First-principles data

## La3Rh2IrSn3 in P-62m
r2SCAN results
electron occupation of the 5d subshell per iridium atom: 8.1
mean energy of the filled iridium 5d states measured from the Fermi level: -2.53 eV
electron occupation of the 5s subshell per tin atom: 1.3
mean energy of the filled tin 5s states measured from the Fermi level: -7.55 eV
electron occupation of the 5p subshell per tin atom: 2.7
mean energy of the filled tin 5p states measured from the Fermi level: -2.75 eV

## MgZr$_3$Ru$_2$ in P4/mmm
r2SCAN results
mean Bader atomic volume of magnesium: 6.9 Å³
mean Bader atomic volume of zirconium: 17.0 Å³
mean Bader atomic volume of ruthenium: 23.7 Å³

## LiGd$_2$MoO$_6$ in C2/m
HSE06 results
calculated E$_g$^dir: 1.90 eV

## La$_3$Mg$_2$Ga$_9$ in Immm
r2SCAN results
λ$_{dip}$ (reflectance): 410 nm
reflectance at the dip: 59 %